First-principles data

Ru(0001)-(1×1)-H with H in all fcc hollows, surface Ru atom (bonded to 2 H and 9 Ru; level with the adsorbate-free surface's top heavy atom) beside intact adsorbed Zr(NMe2)4, adsorbed at an areal density of 0.99/nm² | r2SCAN on r2SCAN+rVV10 geometries (remark: partly dissociated, with a bond stretched by over 18%; a bond of the surface opens) | ground-state partial charge on Ru from Bader analysis: 0.08 e | Bader charge on Ru in the core-hole state, including the charge of the hole: -0.22 e